1. AlF_ads on molybdenum (111): rev-vdW-DF2 d_min(Al–Mo), adsorbate Al to surface Mo 2.64 angstrom, d_min(F–Mo), adsorbate F to surface Mo 2.24 angstrom, d(Al–F) in the adsorbate 1.80 angstrom